First-principles data

Q: What does r2SCAN give for Mg₃AuGa₃ [C2/m]?
A: The mean atomic volume is 18.9 A^3/atom.

Task: estimate the r2SCAN result for Gd₃ZnO [Pm3̄m].
Answer: mean atomic volume 22.0 A^3/atom

Q: What does r2SCAN give for Ca₂BiNbO₆ [P2₁/c]?
A: The shear modulus is 64 GPa and the elastic modulus is 168 GPa.

Task: estimate the PBEsol result for Fe₂Co [I4/mmm].
Answer: intrinsic (phonon-limited) resistivity along the easy transport direction at 300 K 2.15 uOhm cm, average phonon-limited current spin polarization 86 %, unsigned mean current spin polarisation with phonon scattering alone 86 % and highest spin polarisation of the phonon-limited conductivity along any direction 90 %

Q: What does a fit to the RPA's screening (on r2SCAN's bands) give for YAlTiO₅ [C2/c]?
A: The screening parameter μ is 1.40 Å⁻¹.

Task: estimate the HSE06 result for Dy₂Se₃ [Pnma] (remark: 4f levels left out).
Answer: calculated energy band gap 0.99 eV

Task: estimate the HSE06+D3 result for Ca2Bi2TeI2 [R-3m].
Answer: calculated E_g^dir 0.95 eV, D_calc 5.94 g/cm3 and energy relative to competing phases 60 meV/atom

Q: What does r2SCAN give for Mg₆Pd₃Sn [Cmmm]?
A: The lowest principal value of ρ_e-ph at 300 K from the r2SCAN functional is 10.61 uOhm cm.

Q: What does Boltzmann equation in PET-MAD, on a structure that the potential relaxed and DFT didn't give for LaAlTeO₆ [P6̄c2] (temperature: 300)?
A: The relative coherence contribution to the lattice thermal conductivity at 300 K (BTE, machine-learned potential) is 2.29 %, the fraction of the scattering of heat-carrying phonons arising from four-phonon (4ph) processes at 300 K in a Boltzmann transport calculation with a machine learning interatomic potential (MLIP) is 2.8 %, the mean free path above which phonons carry half of the heat at 300 K (Boltzmann transport, machine-learned potential) is 35.9 nm, the lattice thermal conductivity along the a axis at 300 K from the Boltzmann transport equation with a machine learning interatomic potential is 9.78 W m⁻¹ K⁻¹, the lattice thermal conductivity along the b axis at 300 K from the Boltzmann transport equation with a machine-learning potential is 9.78 W m⁻¹ K⁻¹ and the lattice thermal conductivity along the c axis at 300 K (BTE, MLIP) is 9.31 W m⁻¹ K⁻¹.

Task: estimate the r2SCAN+rVV10 result for Hf₂Te₃ [R3m].
Answer: total magnetic moment per atom 0.00 Bohr magnetons per atom

Task: estimate the r2SCAN result for the (010) PdPt₄S₅ surface [Cccm] (remark: may be polar).
Answer: E_surf 1.34 J m-2

Task: estimate the r2SCAN result for Sr₇LaTa₆V₂O₂₄ [R3].
Answer: energy relative to competing phases 38 meV/atom